{"formula": "corundum (Al2O3)", "case": "nearest-neighbor Ge_Al–La_Al pair, charge +1, atom: Ge with 6 O at 1.88 to 1.93 Å, part of the defect", "xc": "HSE06 ΔSCF on r2SCAN geometries", "remark": "such values missed their lab check", "Ge 2p core-level binding energy shift relative to substitutional Ge on the Al site in charge state +1 [eV]": -0.30}
{"formula": "amorphous In-Ga-Zn oxide (In:Ga:Zn = 1:4:1)", "case": "O atom (bonded to 1 In, 1 Ga and 1 Zn at 1.87 to 2.07 Å), defect-free, quenched sample 6", "xc": "DFT (r2SCAN)", "remark": "such values missed their lab check; a learned potential made the glass", "¹⁷O quadrupole coupling constant (C_Q) [MHz]": 3.62, "EFG tensor asymmetry": 0.57}
{"formula": "Ni3Si", "sg": "Pm-3m", "case": "Co migration by the interstitial mechanism", "xc": "DFT (r2SCAN)", "QTAIM (Bader) net atomic charge of Co at the saddle point [e]": -0.64, "m_Co at the TS [Bohr magnetons]": 1.14, "transition-state relaxation volume [Å^3]": 19.6, "d_min(Co-Ni) at the TS [Å]": 2.08, "d_min(Co-Si) at the TS [Å]": 2.14}
{"formula": "m-ZrO2", "case": "nearest-neighbor Ge_Zr–La_Zr pair, charge 0, spin 1/2, about C1 symmetry, nucleus: La with 7 O at 2.24 to 2.52 Å, part of the defect, 4.46 Å from the atom with the most spin", "xc": "PBEsol on HSE06 geometries", "remark": "a lower, rearranged state exists; the isotropic part lacks core polarization", "isotropic part of the ¹³⁹La hyperfine tensor [MHz]": 55.5, "¹³⁹La dipolar hyperfine term A_dip (A∥ = A_iso + 2A_dip) [MHz]": 18.3}
{"formula": "baddeleyite-type HfO2", "case": "nearest-neighbor Sn_Hf–H_i pair, spin magnetic moments of 1 and 0 μB in charge states 0 and -1, respectively, metastable in charge state 0", "xc": "HISS", "remark": "one charge is never the lowest (negative U); it has rearranged away from the named sites; one vibration describes it poorly; such barriers missed their lab check, and real ones can be far lower", "classical electron capture barrier at charge 0 from the configuration coordinate diagram [eV]": 0.38, "ΔE_b for e⁻ capture (Marcus), initial charge state 0 [eV]": 0.26}
{"formula": "single Zr atom adsorbed on Ti(0001)", "xc": "DFT-PBEsol", "remark": "the program warned about an electronic state", "closest Ti separation at the energetically most favourable adsorption site [Å]": 2.35, "z_ad − z_top(clean) at the lowest-energy site [Å]": 1.87, "adatom local spin magnetic moment, magnitude, by Hirshfeld analysis at the energetically most favourable site [Bohr magnetons]": 0.26}
{"formula": "free-standing rutile (P42/mnm) GeO2(110) slab with 6 cation layers", "case": "2x1 cell, bare film, Hf-doped at 1 Ge sites, cell area 36 Å², dopants at the surface cation sites", "xc": "LDA on r2SCAN+rVV10 geometries", "remark": "not checked against measurements", "solution energy (taking up monoclinic HfO2 and giving off rutile GeO2) [eV per Hf]": 1.221, "Δ(E_vac,near − E_vac,far) on doping (faces near to and far from the dopants) [eV]": -0.21}
{"formula": "elementary step HfBr4* → HfBr3* + Br* at the Hf/N-terminated (100) surface of HfN", "xc": "rev-vdW-DF2", "remark": "this method missed its lab check", "E_TS − E_IS, with the adsorbed reactant as initial state [eV]": 0.99, "E_TS − E(gas-phase reactant) [eV]": -3.50}
{"formula": "beta-Ga2O3", "sg": "C2/m", "case": "V on Ga's site, octahedral Ga site, charge +2, no free-carrier scattering, 1e20 defects/cm³, averaged over directions", "xc": "PBEsol (partly with r2SCAN force constants) + T-matrix and Boltzmann transport", "remark": "the same calculation in r2SCAN missed its lab check on dopants that give free carriers; the change in the bonds probably reaches beyond the atoms calculated", "phonon thermal conductivity at 300 K with the defect's mass mismatch but unchanged force constants [W m-1 K-1]": 16.8}
{"formula": "gaseous GaH2(OSiMe3)", "case": "name: dihydrido(trimethylsiloxo)gallium", "xc": "binary-encounter-Bethe (BEB) theory on G0W0 levels//ωB97X-D3(BJ)", "remark": "this method missed its lab check", "maximum total EI cross section [Å²]": 18.4}
{"formula": "gas-phase dissociative ionization e⁻ + Nb(O)Et3 → NbEt3 + O⁺ + 2 e⁻", "xc": "ωB97M-V//ωB97X-D3(BJ)", "remark": "not checked against measurements", "thermodynamic threshold energy at 0 K [eV]": 21.49}
{"formula": "a regular Ge-Ge bond with added H near the interface of GeO2 on Ge(001)", "case": "1.1 Å into the Ge from interface 1", "xc": "HISS", "remark": "one site in one model; the passivant doesn't stay bonded at the defect; the defect moves or rebonds away from this site; includes a wider rearrangement of the stack; not checked against measurements", "ΔE_rxn for passivation (ref. molecular H2, E_F at Ge midgap, neg. = exothermic) [eV]": 0.06}
{"formula": "phosphorus on the silicon site near the Si4O5N2/silicon(001) interface", "case": "at a depth of 1.6 Å in amorphous Si4O5N2 from interface 2, with 1 N and 3 O nearest neighbors", "xc": "TASK", "remark": "one site in one model; includes a wider rearrangement of the stack; the same calculation in HSE06 missed its lab check", "effective correlation energy U for defect charge q = 0 [eV]": -0.08}
{"formula": "N2H4 adsorbed on bare β-Si3N4(0001)", "case": "coverage 0.67 per nm², intact", "xc": "ωB97M-V//r2SCAN+rVV10", "remark": "not checked against measurements; the surface is metastable, as it has a lower form", "adsorption energy, negative when adsorption is favourable [eV]": -3.01}
{"formula": "zirconium at the coincidence-lattice interface between the (111) face of Cu and the (0001) face of Ti", "case": "substitution at the Cu site under greatest compression, one solute per 0.66 nm², 4:3 surface-cell ratio, relative rotation 30°, Ti under -0.6% and -0.6% strain", "xc": "DFT (r2SCAN)", "remark": "not checked against measurements; an idealized interface, with no sites tried inside the Ti", "segregation energy ΔE_seg from a bulk Cu substitutional site (negative if bound) [eV]": -0.04}
{"formula": "TiTaN2", "sg": "I4_1/amd", "case": "O trapped at a vacancy of N, O, neighbours: 3×Ta, 3×Ti, 2×N", "xc": "DFT (r2SCAN)", "remark": "the real crystal is probably full of vacancies, unlike this ideal one", "Bader charge on O [e]": -1.44, "Bader atomic volume of oxygen [Å^3]": 11.1}